Calculated properties

Ag2 Mg1 S3 Se1 Si1 (#8) by DFT-PBEsol => heat of formation -0.61 eV/atom
Hf3 N4 Ti1 (#123) by MACE-MPA-0 (machine-learned potential) => heat of formation -1.80 eV/atom
C2 Ca1 N2 S2 (#15) by MACE-MPA-0+D3(BJ) (machine-learned potential) => heat of formation -0.56 eV/atom
Ba1 Fe1 P2 Rh1 (#119) by AM05 => heat of formation -0.96 eV/atom
B6 Ni5 Pd1 (#8) by DFT (LDA) (remark: doubtful: it includes the strain energy of another functional's geometry) => heat of formation -0.08 eV/atom
chalcopyrite CdGeAs$_{2}$ by DFT-PBEsol => heat of formation -0.06 eV/atom; vs observed: formation enthalpy = -64.8 kJ/mol
As1 In4 P3 (#166) by DFT (LDA) => heat of formation -0.05 eV/atom
CsCuAlF6 (C2) by DFT-HSE06 => heat of formation -2.95 eV/atom
HfIn5Pt4 (C2/m) by MACE-MPA-0 (machine-learned potential) => heat of formation -0.58 eV/atom
Ag1 Cu2 Fr1 Se1 Te1 (#8), periodic 1/1 multilayer by DFT-PBEsol => heat of formation -0.27 eV/atom
Li5NBr2 (Immm) by DFT-HSE06 (remark: doubtful: it includes the strain energy of another functional's geometry) => heat of formation -1.09 eV/atom
Ag3AuS2 (R-3m) by MS1 => heat of formation -0.03 eV/atom
half-Heusler NbIrGe (#216) by optB88-vdW => heat of formation -0.54 eV/atom
TaBrCl (P3m1) by DFT (LDA) (remark: doubtful: the cells may be in different spin or electronic states, so their differences needn't come from the stated change) => heat of formation -1.21 eV/atom
Al1 Ca1 Ga3 O7 (#1) by DFT (LDA) (remark: doubtful: it includes the strain energy of another functional's geometry) => heat of formation -2.56 eV/atom
Cu3 Nb1 Ta1 Ti3 (#99) by DFT-PBEsol => heat of formation 0.05 eV/atom
C5 Ti4 (#87) by DFT-PBEsol => heat of formation -0.05 eV/atom
Mg2 S3 Se1 Zn2 (#6) by DFT-PBEsol => heat of formation -1.07 eV/atom
Ba2 Ga2 Sr1 (#164) by vdW-DF3-opt2 => heat of formation -0.31 eV/atom
Ag1 As1 Li2 S4 (#121) by DFT (LDA) => heat of formation -0.65 eV/atom
Gd5 O12 Sc1 Te1 (#1) by MACE-MPA-0 (machine-learned potential) => heat of formation -3.20 eV/atom
antiperovskite La$_{3}$InO (#221) by mBEEF => heat of formation -1.58 eV/atom
Cr2 Ni1 (#69) by mBEEF => heat of formation 0.25 eV/atom
Al2 Ga1 Sb3 (#71) by DFT-PBEsol => heat of formation 0.02 eV/atom